Calculated properties

Calculations on PbB₂ZrSO₅ [P1] with SevenNet-l3i5 (machine-learned potential) yield a B0 of 53 GPa.